DFT results

According to PBEsol on HSE06 geometries, a beryllium substitutional on gallium (BeGa) in hexagonal gallium mononitride (charge 0, spin 1/2, about C3v symmetry, nucleus: Ga with 4 N at 1.94 to 1.95 Å, 4.37 Å from the atom with the most spin, mean of 6 alike) has a ⁶⁹Ga quadrupole coupling constant of 2.15 MHz and a Voronoi spin population of the atom of 0.001 electrons.